Al4ZnAs4Se (R3m) by DD-r²SCANH with spin-orbit coupling -> calculated band gap 2.29 eV
Sr2CuTeO6 (I4/m), (100) surface by r2SCAN -> specific surface energy 1.22 J/m²
BaGa2O4 (P63) by r²SCANh (remark: without LO-TO splitting) -> ω_max(Γ) 819 cm-1
Ga2RhRu (Fm-3m) by r2SCAN -> formation energy -0.58 eV/atom
Fe3Li2F8 (P-1) by HSE06 with independent particles, at long wavelengths -> HSE06 independent-particle birefringence in the long-wavelength limit 0.010, static refractive index (HSE06, independent-particle approximation) 1.47
Be2Si2Bi3P (C2) by r²SCAN+rVV10 -> ρ 6.36 g/cm³, signed distance to the hull of all other phases (positive above) 268 meV atom⁻¹, cohesive energy 3.42 eV/atom
MgCoF6 (R-3) by HSE06 -> calculated minimum direct band gap 3.06 eV, ρ 3.09 g/cm³, signed distance to the hull of all other phases (positive above) 54 meV atom⁻¹
(1 0 1)-oriented Ga4Y2Ba6O15 surface (P2/c) by r2SCAN -> specific surface energy 0.94 J/m²
Pd3BaSb2 (C2/m) by r²SCAN+rVV10 -> formation energy -0.75 eV/atom
(0 0 1)-oriented Sn2Ba3O7 surface (I4/mmm) by r2SCAN -> ionization energy 3.89 eV
Sn5SbTe4 (I4/m) by r²SCAN+rVV10 -> spin polarization of the current (negative for minority spin) 0.00 %, square root of the Fermi-surface average of v_F² 6.96 10⁵ m/s, ωp,min over all directions 3.64 eV, bulk resistivity times mean free path, ρ0λ 25.0 10⁻¹⁶ Ω m², ρλ along the best axis 19.7 10⁻¹⁶ Ω m², resistivity scaling figure of merit ρ0 × λ (worst axis) 28.8 10⁻¹⁶ Ω m²
KCa3Pd8 (R3m) by r2SCAN -> mean atomic volume 19.0 A^3/atom
V2TiO4 (Fd-3m) by r²SCAN+U -> calculated Kane energy at the minimum direct band gap 0.01 eV, calculated optical absorption edge minus bandgap 0.12 eV, birefringence at 589 nm 0.686, optical constant n at 589 nm 3.42
CaBa2As2 (Ibam) by r²SCAN+rVV10 -> net magnetization 0.00 Bohr magnetons per atom
BeZn4S5 (I-4m2) by Boltzmann equation in the hybrid HSE06 -> relative coherence contribution to the lattice thermal conductivity at 300 K (BTE, HSE06) 1.00 %, κph anisotropy ratio (max/min, 300 K, HSE06-BTE) 1.36, lowest principal lattice thermal conductivity κ_lat at T = 300 K with the HSE06 hybrid functional 15.5 W/m·K, mean relative phonon linewidth at 300 K (BTE, HSE06) 1.30 %, orientationally averaged κph at T = 300 K from the BTE with HSE06 force constants 19.22 W/m·K
FeCu4LiO8 (F-43m) by HSE06 -> highest Γ-point phonon frequency without LO–TO splitting (HSE06) 690 cm-1, integrated molar absorption coefficient of the strongest IR line at the HSE06 level 4845 km/mol per formula unit, summed intensity of all IR-active modes per unit volume with the HSE06 hybrid functional 60.72 km/mol per Å³, HSE06 intensity of the strongest IR band as a share of the total IR intensity 58 %, wavenumber of the most intense infrared band calculated with HSE06 428 cm-1